Q: What does r²SCAN+rVV10 on r²SCAN geometries give for cleavage through a sheet of Te on Cu sites in the (111) plane of Cu [Fm-3m] (4.52 Te per nm² or 1 per 4 primitive cells of the plane, neutral cell, cut between atomic planes 2.06 Å apart) (remark: the same calculation in r2SCAN missed its lab check)?
A: The segregation energy per Te atom from the bulk to the relaxed fracture surface (negative for an embrittler) is -2.93 eV and the relaxed (W_sep − W_sep,pure)/W_sep,pure is -56.9 %.